Calculated properties

compound & space group & method & electron effective mass [m_e] \\
\hline
RbTe & Pbam & DFT (LDA) & 0.70 \\